DFT results

crystal & symmetry & case & method & remark & result \\
\hline
ZnInGaO4 & R3m & Rh on In's site, ordered model, neutral, averaged over directions & HSE06 (partly with r²SCAN force constants) + T-matrix and Boltzmann transport & the same calculation in r2SCAN missed its lab check; the real, disordered material conducts heat much less well & defect concentration at which κ$_{latt}$(300 K) is 10% below its defect-free value 2.5e+20 cm^-3 \\
wurtzite GaN & - & substitutional Ce on the Ga site, +1 charge state, excluding phonon scattering by free carriers, isotropic average & PBEsol (partly with r²SCAN force constants) + T-matrix and Boltzmann transport & the same calculation in r2SCAN missed its lab check on dopants that give free carriers; the defect's scattering is probably a little low & defect concentration at which κ$_{latt}$(300 K) is 10% below its defect-free value 2e+18 cm^-3; defect concentration at which κ$_{latt}$(300 K) is 50% below its defect-free value 4.8e+19 cm^-3 \\
zinc-blende AlAs & No. 216 & substitutional Cr on the Al site, -1 charge state with 4 unpaired e⁻, excluding scattering by free carriers & HSE06 (partly with r²SCAN force constants) + T-matrix and Boltzmann transport & the same calculation in r2SCAN missed its lab check on dopants that give free carriers; the defect's scattering is probably a little low; leaves out scattering by the defect's spin or reorientation; from a small supercell, whose images affect the defect strongly; the force constants are rough & defect concentration at which κ$_{latt}$(300 K) is 10% below its defect-free value 1.2e+18 cm^-3; defect concentration at which κ$_{latt}$(300 K) is 50% below its defect-free value 1.8e+19 cm^-3 \\
cubic In$_2$O$_3$ & - & interstitial P atom, q = +5, no scattering by free electrons or holes & PBEsol (partly with r²SCAN force constants) + T-matrix and Boltzmann transport & the same calculation in r2SCAN missed its lab check on dopants that give free carriers; the defect's scattering is probably a little low; rough, as an atom is too loosely held to be harmonic & defect concentration at which κ$_{latt}$(300 K) is 10% below its defect-free value 2.5e+18 cm^-3; defect concentration at which κ$_{latt}$(300 K) is 50% below its defect-free value 3.6e+19 cm^-3 \\
tetragonal rutile SnO$_2$ & - & substitutional Se on the O site, neutral, Se relaxed off-center, directionally averaged & r²SCAN + T-matrix and Boltzmann transport & this method missed its lab check & defect concentration at which κ$_{latt}$(300 K) is 10% below its defect-free value 1.8e+19 cm^-3; defect concentration at which κ$_{latt}$(300 K) is 50% below its defect-free value 2.8e+20 cm^-3 \\
C & No. 227 & Ir on a lattice site, q = -1, no scattering by free electrons or holes & r²SCAN + T-matrix and Boltzmann transport & this method missed its lab check on dopants that give free carriers & defect concentration at which κ$_{latt}$(300 K) is 10% below its defect-free value 8.6e+17 cm^-3; defect concentration at which κ$_{latt}$(300 K) is 50% below its defect-free value 1.2e+19 cm^-3 \\
beta-Ga$_2$O$_3$ & - & interstitial Fe atom, q = +3, S = 5/2, without phonon–carrier scattering, orientational average & HSE06 (partly with r²SCAN force constants) + T-matrix and Boltzmann transport & the same calculation in r2SCAN missed its lab check on dopants that give free carriers; the defect's scattering is probably a little low; leaves out scattering by the defect's spin or reorientation; rough, as a distortion around the defect is nearly unstable & defect concentration at which κ$_{latt}$(300 K) is 10% below its defect-free value 1.6e+19 cm^-3; defect concentration at which κ$_{latt}$(300 K) is 50% below its defect-free value 2.5e+20 cm^-3 \\
c-BN & - & interstitial Cr atom, charge-neutral & PBEsol (partly with r²SCAN force constants) + T-matrix and Boltzmann transport & the same calculation in r2SCAN missed its lab check; may not be converged in the phonon mesh; from a small supercell, whose images affect the defect strongly; rough, as a distortion around the defect is nearly unstable & defect concentration at which κ$_{latt}$(300 K) is 10% below its defect-free value 1.5e+18 cm^-3; defect concentration at which κ$_{latt}$(300 K) is 50% below its defect-free value 1.9e+19 cm^-3 \\
zinc-blende BP & No. 216 & interstitial Cl atom, q = +1, no scattering by free electrons or holes & HSE06 (partly with r²SCAN force constants) + T-matrix and Boltzmann transport & the same calculation in r2SCAN missed its lab check on dopants that give free carriers; from a small supercell, whose images affect the defect strongly & defect concentration at which κ$_{latt}$(300 K) is 10% below its defect-free value 3.1e+18 cm^-3; defect concentration at which κ$_{latt}$(300 K) is 50% below its defect-free value 5.2e+19 cm^-3 \\
4H-SiC & - & interstitial Pt atom, 4H structure, charge-neutral defects, mean over crystallographic directions & HSE06 (partly with r²SCAN force constants) + T-matrix and Boltzmann transport & the same calculation in r2SCAN missed its lab check; from a small supercell, whose images affect the defect strongly & defect concentration at which κ$_{latt}$(300 K) is 10% below its defect-free value 8.1e+17 cm^-3; defect concentration at which κ$_{latt}$(300 K) is 50% below its defect-free value 1.5e+19 cm^-3 \\
ZB InP & - & substitutional C on the In site, C relaxes away from the ideal site, net defect charge -1, phonon scattering by carriers not included & r²SCAN + T-matrix and Boltzmann transport & this method missed its lab check on dopants that give free carriers; the defect's scattering is probably a little low; rough, as its electronic state depends on the k-points & defect concentration at which κ$_{latt}$(300 K) is 10% below its defect-free value 1.8e+18 cm^-3; defect concentration at which κ$_{latt}$(300 K) is 50% below its defect-free value 2.6e+19 cm^-3 \\
ZnTe & F-43m & As on Te's site, charge -1, no free-carrier scattering & PBEsol (partly with r²SCAN force constants) + T-matrix and Boltzmann transport & the same calculation in r2SCAN missed its lab check on dopants that give free carriers; the defect's scattering is probably a little low & defect concentration at which κ$_{latt}$(300 K) is 10% below its defect-free value 9.5e+19 cm^-3 \\
rutile GeO$_2$ & - & interstitial B atom, +3 charge state, excluding phonon scattering by free carriers, isotropic average & HSE06 (partly with r²SCAN force constants) + T-matrix and Boltzmann transport & the same calculation in r2SCAN missed its lab check on dopants that give free carriers; the defect's scattering is probably a little low & defect concentration at which κ$_{latt}$(300 K) is 10% below its defect-free value 2.4e+19 cm^-3; defect concentration at which κ$_{latt}$(300 K) is 50% below its defect-free value 3.4e+20 cm^-3 \\
w-AlN & - & substitutional Ni on the Al site, q = -1, S = 2/2, without phonon–carrier scattering, orientational average & r²SCAN + T-matrix and Boltzmann transport & this method missed its lab check on dopants that give free carriers; the defect's scattering is probably a little low; leaves out scattering by the defect's spin or reorientation & defect concentration at which κ$_{latt}$(300 K) is 10% below its defect-free value 2.8e+18 cm^-3; defect concentration at which κ$_{latt}$(300 K) is 50% below its defect-free value 5.2e+19 cm^-3 \\
cubic BAs & No. 216 & substitutional Ti on the B site, charge state -1, 2 unpaired electrons, off-site Ti resembling a vacancy-interstitial pair, free-carrier scattering neglected & r²SCAN + T-matrix and Boltzmann transport & this method missed its lab check on dopants that give free carriers; leaves out scattering by the defect's spin or reorientation & defect concentration at which κ$_{latt}$(300 K) is 10% below its defect-free value 1.9e+17 cm^-3; defect concentration at which κ$_{latt}$(300 K) is 50% below its defect-free value 2e+18 cm^-3 \\
zinc-blende GeSi & No. 216 & substitutional Au on the Si site, ordered host, defect in charge state +1, excluding free-carrier scattering & HSE06 (partly with r²SCAN force constants) + T-matrix and Boltzmann transport & the same calculation in r2SCAN missed its lab check on dopants that give free carriers; rough, as its electronic state depends on the k-points; the real, disordered material conducts heat much less well; rough, as an atom is too loosely held to be harmonic; the force constants are rough & defect concentration at which κ$_{latt}$(300 K) is 10% below its defect-free value 2.3e+17 cm^-3; defect concentration at which κ$_{latt}$(300 K) is 50% below its defect-free value 6.8e+18 cm^-3 \\